DFT results

crystal	theory	remark	reaction energy of formation from solid ruthenium, gaseous CH4 and gaseous H2 [eV]
Ru(cyclo[CH2CHCHCHCHCH])(C6H6) on Ru(10-11)	r2SCAN+rVV10//rev-vdW-DF2	the same calculation in rev-vdW-DF2 missed its lab check	9.96